Compound & Case & Method & Remark & Minimum removal energy over the sites sampled, any ligands coming from the surface [eV] \\
\hline
initially bare tetragonal SrTiO3(001), SrO-ended, after replacing 9.9 O per nm² by 2 F each & removal of one surface atom as TiF4(g), 1.21 nm² cell & RPBE//r2SCAN+rVV10 & not checked against measurements; a rebuilt layer, which a real surface needn't reach; an upper bound & 5.05 \\
Br-substituted hydroxylated hexagonal La$_{2}$O$_{3}$(0001) (rearranged OH termination, 5.0 OH replaced per nm²) & removal of one surface atom as LaBr3(g), surface unit cell of 1.20 nm² & r2SCAN+rVV10 & not checked against measurements; a rebuilt layer, which a real surface needn't reach; an upper bound & 6.82 \\
H-passivated Ge(110) (one H per top Ge atom) in which 4.4 H/nm² have been swapped for Br & removal of one surface atom as GeBr(g), surface unit cell of 1.36 nm² & RPBE//r2SCAN+rVV10 & not checked against measurements; an upper bound & 2.66 \\
O-covered Ir(111) at a coverage of 11.8 O atoms/nm², starting from the clean surface & removal of one surface atom as IrO2(g), surface unit cell of 0.76 nm² & rev-vdW-DF2//r2SCAN+rVV10 & not checked against measurements; a rebuilt layer, which a real surface needn't reach; an upper bound & 4.36 \\
O-covered Au(111) at a coverage of 20.6 O atoms/nm², starting from the clean surface & removal of one surface atom as Au(g), surface unit cell of 0.87 nm² & rev-vdW-DF2//r2SCAN+rVV10 & not checked against measurements; a rebuilt layer, which a real surface needn't reach; an upper bound; its electronic state is in doubt & 4.32 \\
Br-covered Mo(211) at a coverage of 12.4 Br atoms/nm², starting from the clean surface & removal of one surface atom as MoBr5(g), surface unit cell of 0.97 nm² & rev-vdW-DF2//r2SCAN+rVV10 & not checked against measurements; a rebuilt layer, which a real surface needn't reach; an upper bound; r2SCAN+rVV10's magnetism here may be an artefact & 0.90 \\
4H-SiC(0001), with one H on each top Si atom, after replacing 1.0 H per nm² by Cl & removal of one surface atom as SiCl(g), 0.98 nm² cell & r2SCAN+rVV10 & not checked against measurements; an upper bound; on the hexagonally stacked one of this polytype's two terraces & 9.52 \\
initially clean Si(111)-(2×2) adatom–rest-atom surface after adsorption of 1.3 F atoms per nm² & removal of one surface atom as SiF(g), surface unit cell of 1.53 nm² & r2SCAN+rVV10 & not checked against measurements; an upper bound & 4.45 \\
originally bare NbN(100) in which 5.2 N per nm² were replaced by 3 F apiece & removal of one surface atom as NF3(g), surface unit cell of 0.78 nm² & r2SCAN+rVV10 & not checked against measurements; a rebuilt layer, which a real surface needn't reach; an upper bound; the slab may be too thin & 14.42 \\
O-covered Rh(111) at a coverage of 12.1 O atoms/nm², starting from the clean surface & removal of one surface atom as Rh(g), surface unit cell of 0.75 nm² & RPBE//r2SCAN+rVV10 & not checked against measurements; a rebuilt layer, which a real surface needn't reach; an upper bound; its electronic state is in doubt; r2SCAN+rVV10's magnetism here may be an artefact & 5.71 \\
rearranged form of amorphous Al2O3 with OH, after adsorbing 3.6 HF per nm² & removal of one surface atom as AlF3(g), 1.11 nm² cell & rev-vdW-DF2//r2SCAN+rVV10 & not checked against measurements; a rebuilt layer, which a real surface needn't reach; an upper bound; one patch of a glass that a learned potential made & 3.86 \\
Si$_{0.5}$Ge$_{0.5}$(100)-(2×1), one H per dimer atom, with 2.4 HCl nm⁻² adsorbed & removal of one surface atom as GeH2(g), surface unit cell of 1.23 nm² & rev-vdW-DF2//r2SCAN+rVV10 & not checked against measurements; a rebuilt layer, which a real surface needn't reach; an upper bound; one random arrangement of the alloy & 2.75 \\